DFT results

Cu4Sr3O8 (P21/c, No. 14) / r2SCAN+U / atomic volume 13.7 Å³/atom
CsNaCaI3Br (Pmc21) / DFT-r2SCAN / clamped-ion permittivity ε∞ computed with the r2SCAN functional 3.13
beta-Ga2O3 (C2/m) / strained cells' stresses (r2SCAN) / longitudinal elastic modulus (AMSET input) 288 GPa
B19 RhMo / PBEsol with the coupling to phonons / electronic specific heat coefficient γ 5.18 mJ/(mol K²)
In3SbTe2 (Immm) / r2SCAN+rVV10 / shear modulus 27 GPa / Young modulus 69 GPa
IrReWB6 (Ama2, No. 40) / time-dependent r2SCAN / main peak position of the TDDFT energy-loss function 26.9 eV
TaAuAg2Te4 (P-42m, No. 111) / r2SCAN+rVV10 / computed energy gap 1.26 eV
Hf2Mo2C3 (C2/m) / DFT-r2SCAN / crystallographic density Dx 10.91 g/cc / decomposition energy (negative if stable) 43 meV per atom / cohesion energy 7.32 eV atom⁻¹ / density of states at the Fermi energy 0.39 per eV per atom
Li6CaSn2Bi (Immm) / DFT-r2SCAN / optical transmission window width above the lowest-energy plasmon 0.24 eV / spectral width of the hyperbolic region 0.00 eV / CIELAB chroma 34 / CIELAB lightness 45 / redness (a*) 13 / CIE 1976 colour parameter b* -32
Fe3Al2B2 (P2/m) / DFT-r2SCAN / shear modulus 136 GPa / Young modulus 327 GPa
Ra2CuO3 (Cmcm) / r2SCAN+U / computed minimum vertical gap between the valence and conduction bands 1.51 eV / computed Eg^SOC 1.42 eV
IrRhHf2 (Fm-3m, No. 225) / DFT-r2SCAN / net magnetization 0.00 μB/atom
HfScBiSrO6 (Pc, No. 7) / DFT-r2SCAN / clamped-ion permittivity ε∞ computed with the r2SCAN functional 4.82
Ir2Pt4InSn (P4/mmm) / DFT-PBEsol / B0 248 GPa
BaY2O2F6 (C2/m, No. 12) / r2SCAN+rVV10 / atomic volume 14.7 Å³/atom
4H-GaAs (P63mc), (11-20) surface / r2SCAN+rVV10 / surface formation energy 0.80 J/m2; vs experiment: GaAs (F-43m): surface energy 0.76 J/m² ((110) face, fracture surface energy)
InLuS2 (R-3m, No. 166) / r2SCAN+rVV10 / enthalpy of formation -1.58 eV atom⁻¹
2H-WTe2 (P63/mmc), temperature: 900, bands: hse06, carriers: electrons, doping: 19 / strained cells' stresses (r2SCAN+rVV10) / longitudinal elastic modulus (AMSET input) 84 GPa
Au3Pt9Zr9Y3Sb16 (R3m, No. 160) / DFT-r2SCAN / atomic volume 24.8 Å³/atom
Rb3O (P63/mcm) / r2SCAN+rVV10 / crystallographic density Dx 2.13 g/cc / decomposition energy (negative if stable) 16 meV per atom / cohesion energy 2.16 eV atom⁻¹ / density of states at the Fermi energy 0.42 per eV per atom
In4ZnMgGe2N8 (P-4, No. 81) / r2SCANh / static dielectric constant ε0 10.7
ScSbTe2I2 (C2/m), (001) surface / r2SCAN+D4 / E_vac − E_VBM 5.59 eV
Po2Te3 (R-3m, No. 166), (10-17)-oriented surface / r2SCAN+rVV10 / surface formation energy 0.34 J/m2
CdZnTe2 (I-42d), (110) surface / r2SCAN+rVV10 / surface formation energy 0.40 J/m2